Computed values

Crystal  Symmetry  Case  Theory  Remark  Result
bare Ru(0001) versus methylated amorphous SiO2 (a model of SiOCH), with 2.8 Si-CH3 and 1.4 OH per nm²  -  initial uptake of tricarbonyl(trimethylenemethane)ruthenium after the inhibitor benzenethiol (100 Pa; a full layer wherever it stays), precursor at 10 Pa  transition-state theory on optB88-vdW//r²SCAN+rVV10 (no better than guessing on published processes)  r2SCAN+rVV10 missed its lab check on sticking probabilities; first steps on ideal surfaces, not a film's selectivity; one patch of a glass that a learned potential made; the limits are for a further step that takes 1 s or no time; the slab may have a lower form; this approach missed its lab check on selectivity; uptake on Ru(0001) is rough; uptake on SiOCH may be too low  lower bound on log10(r_uptake on Ru(0001) / r_uptake on SiOCH) at 250 °C -0.1; lower bound on log10(r_uptake on Ru(0001) / r_uptake on SiOCH) at 350 °C -0.3; orders of magnitude by which uptake on Ru(0001) is faster than on SiOCH at 250 °C, upper limit 1.5; orders of magnitude by which uptake on Ru(0001) is faster than on SiOCH at 350 °C, upper limit 3.3
4H-silicon carbide  P6_3mc, no. 186  F_C center, 4H polytype, charge 0, spin 1/2, on the quasi-cubic site of C, about Cs symmetry, nucleus: Si with 4 C at 1.88 to 1.89 Å, 4.93 Å from the atom with the most spin, mean of 2 alike  HSE06  -  net spin within the atom's Voronoi cell 0.008 electrons; local s-channel spin population (PAW-sphere projection) 0.003 electrons; integrated p spin density inside the atomic PAW sphere 0.003 electrons
titanium nitride  Fm-3m, no. 225  Zn diffusion by exchange with a vacancy, on N's site, paired with a vacancy of N  PBEsol on r²SCAN geometries  not checked against measurements  solute–vacancy binding energy (positive = attractive) -0.04 eV
CF3C(O)2CHC(O)O* → CF3C(O)O* + CHC(O)O* on Cu(111)  -  -  rev-vdW-DF2  -  carbon–carbon distance in the transition structure (bond being broken) 2.10 Å; abs(ν_imag) at the TS, rigid slab 344 cm-1; q_Bader(ads) at the TS -2.00 e; zero-point energy correction to the forward activation energy -0.07 eV
amorphous In-Ga-Zn oxide (In:Ga:Zn = 2:1:1)  -  O atom (neighbours Zn at 1.86 Å (which has 3 O), In at 2.19 Å (5 O), In at 2.28 Å (5 O), In at 2.47 Å (6 O); 3.86 Å from the defect) at an O vacancy (charge 0; the missing O was bonded to 3 In and 1 Ga; nearest metals In at 1.5 Å, In at 1.9 Å, Ga at 2.4 Å, In at 2.8 Å and Zn at 3.2 Å)  LAK with a full core hole on r²SCAN geometries  such values missed their lab check; a learned potential made the glass; includes a lasting rearrangement of the glass  defect-induced shift of the same atom's O K-edge onset 0.24 eV; shift in the center of gravity of the O K-edge absorption relative to the same atom without the defect -0.50 eV
wurtzite GaN with Si on 12.5% of the cation sites and compensating vacancies on 4.17% of the cation sites  -  stress-free, one quasi-random Ga40Si6N48 cell  r²SCAN+rVV10  not checked against measurements  lattice constant a 3.148 Å; unit-cell parameter c 5.120 Å
surface reaction Al(C2H5)2(ads) + Ta(CH3)3Cl2(ads) → Al(C2H5)2Cl(ads) + Ta(CH3)3Cl(ads) on Al-terminated Al3Ta(110)  -  -  harmonic transition-state theory on rev-vdW-DF2  this method missed its lab check on barriers; an adsorbed state has a lower form, perhaps behind a barrier; a lower minimum lies just before the saddle  log10 of the forward reaction rate per site in s⁻¹ at unit coverages and 200 °C 13.0; log10 of the forward reaction rate per site in s⁻¹ at unit coverages and 300 °C 13.1; log10 of the forward reaction rate per site in s⁻¹ at unit coverages and 400 °C 13.1
interstitial B in a stack of monoclinic ZrO2(010) between TiN(001) electrodes with 5.5 extra O per nm²  -  1.2 Å from the electrode's outer plane at interface 1, 9.2×10¹³ per cm²  PBEsol  one site in one model; includes a wider rearrangement of the stack; only its sign was checked against measurements  ΔSBH for electrons (positive = increase in effective work function) -0.12 eV